corundum (Al<sub>2</sub>O<sub>3</sub>), H<sub>i</sub>-v<sub>Al</sub>, charge -1, spin 1/2, about C1 symmetry, nucleus: Al with 6 O at 1.85 to 1.97 Å, 3.99 Å from the atom with the most spin / DD-PBE0 on HSE06 geometries (remark: the isotropic part lacks core polarization) / isotropic ²⁷Al hyperfine coupling a: 4.72 MHz / axial ²⁷Al hyperfine coupling b (A∥ = a + 2b): 1.78 MHz